Computed values

1. F_N substitutional defect in the TiN(001)/m-HfO₂(010)/TiN(001) heterostructure with 7.5 O/nm² in excess, at interface 1 in the electrode's terminating plane, bound to 5 Ti, defect density 9.4×10¹³ per cm²: r2SCAN (remark: one site in one model) minimum bond length at the F atom (F–Ti bond) 2.100 Å, Bader charge of the F atom -0.82 e
2. Ag (Fm-3m), Fe migration by the vacancy mechanism, on Ag's site, paired with a vacancy of Ag: optB86b-vdW on r2SCAN geometries (remark: not checked against measurements) migration barrier in all three dimensions 0.78 eV, highest transition-state energy among the impurity hops, referenced to the ground-state impurity–vacancy complex 0.78 eV, binding energy of the solute–vacancy pair (positive values mean binding) 0.01 eV
3. gaseous WF5(NHtBu), name: (tert-butylamido)pentafluorotungsten: G0W0@ωB97X-D3(BJ)//ωB97X-D3(BJ) (remark: not checked against measurements) electron binding energy of occupied level 13, numbered downward from the highest with degenerate levels taken together 15.9 eV, electron binding energy of occupied level 14, numbered downward from the highest with degenerate levels taken together 16.0 eV, electron binding energy of occupied level 15, numbered downward from the highest with degenerate levels taken together 16.2 eV, electron binding energy of occupied level 16, numbered downward from the highest with degenerate levels taken together 16.3 eV, electron binding energy of occupied level 17, numbered downward from the highest with degenerate levels taken together 17.0 eV, electron binding energy of occupied level 18, numbered downward from the highest with degenerate levels taken together 17.5 eV
4. gaseous Rh(CH3O)3F3: PBE0-D3(BJ)//ωB97X-D3(BJ) (remark: the doublet is spin-contaminated, so the true gap may be twice this) quartet-to-doublet spin-state energy difference, E_doublet − E_quartet 9.3 kJ mol⁻¹